First-principles data

- diamond-cubic Ge [Fd-3m], (110) surface, 6.0 Å film, hydrogen-capped: DFT (PBE) ionization potential 4.6 eV
- MnGe [P213], (001) surface, 9.5 Å film: DFT (PBE) magnetic moment 1.2 μB/atom
- Ba3In2O6(1 0 1) [#139], 4.1 Å film: DFT (PBEsol) surface energy 0.7 J/m2
- NaCl-type gallium(III) nitride(0 0 1), 12.8 Å film: DFT (PBE) surface energy 0.8 J/m2
- ordered NbW0.5Mo0.5(0 1 0) [#65], 9.1 Å film: DFT (PBEsol) density of states within about 0.2 eV of the Fermi level 0.922 states/eV per atom
- Na2AgCuI4 [#111]: DFT (PBEsol) (remark: doubtful: the cell and its end members may not have kept one structure) energy of mixing from Na3CuI4 and Ag3CuI4 in the P-43m structure 5.005 meV/atom
- Ga2HfZrP4F2 [#44]: r²SCAN+D3(BJ) formation energy -1.1 eV/atom
- GaAl2AsSb2 [#8]: DFT (r2SCAN) calculated widest gap near the Fermi level 0.817 eV, calculated gap between filled and empty levels 0.817 eV
- rutile titania: PBE0 calculated band gap 4.1 eV [measured: band gap = 3.0 eV (rutile, bulk)]
- palladium diselenide (PdSe2) [#205], Au on the Pd site, 1 in 8: DFT (PBEsol) substitution energy 1.1 eV
- vacancy-ordered double perovskite rubidium hexachlorotitanate(1 1 1), 5.7 Å film: DFT (PBEsol) mean distance to the nearest neighbour 2.564 Å, distance between the film's outermost nuclei 2.713 Å, shortest distance between two atoms 2.343 Å
- HfZrTiCN2 [Amm2]: DFT (PBE) volume 11 Å³/atom
- SnGePI [Pmn21], sheet, 1 layer: HSE06@PBE calculated smallest direct gap 1.538 eV
- Cs2HgO2 [I4/mmm], (110) surface, 6.4 Å film: CHGNet 0.3.0+D3(BJ) (machine-learned potential) surface energy 0.2 J/m2
- α-cesium chloride(1 1 0), 11.5 Å film: HSE06@PBE electron affinity 0.8 eV
- ordered WGe0.75Si1.25 [#38], neutral Si vacancy (next to 1 Ge, 4 Si and 5 W), 24-atom cell, from the pure elements: PET-OMat-S (machine-learned potential) formation energy 2.3 eV
- AlBN2 [#187]: GW (G0W0 from PBEsol) calculated band gap 4.5 eV
- Cd2Zn2S3Se [#156]: hybrid DFT (HSE06) calculated widest gap near the Fermi level 1.893 eV, calculated gap between filled and empty levels 1.893 eV
- ZrTiSi2 [Pmc21], (010) surface, 10.3 Å film: DFT (PBEsol) work function 3.8 eV
- cubic rhenium trioxide [#221], neutral C interstitial, 32-atom cell, Re-rich: DFT (LDA) (remark: doubtful: it includes the strain energy of another functional's geometry) formation energy 3.5 eV
- LiZn, thin (111)-oriented layer, about 14 Å thick, with Al for the outermost Zn: DFT (PBEsol) density of states within about 0.2 eV of the Fermi level 0.338 states/eV per atom
- LaNbGe3 [#194]: DFT (LDA) density of states within about 0.4 eV of the Fermi level 0.414 states/eV per atom
- Ta2NbSi6(0 0 1) [#21], 13.1 Å film: DFT (r2SCAN) surface energy 2.5 J/m2
- Fe3PtNi8 [Pmmm], Co substituting for Ni (site 1 of 5), 6.25% Co: DFT (PBEsol) lattice constant a 3.563 Å, lattice constant b 3.543 Å, lattice constant c 10.53 Å, mean distance from the doped site to its 12 nearest neighbours 2.474 Å, change in volume per atom 0.088 %